rhombohedral Sc4Te3 [#166] by rVV10 => V/N 27 A^3/atom
hexagonal InPd2Sr [#194], under uniaxial strain of +1% in the [11-20] direction, other dimensions fixed by PET-OMat-S (machine-learned potential) => lowest Γ-point phonon frequency excluding acoustic modes (imaginary reported as negative) 37.11 cm⁻¹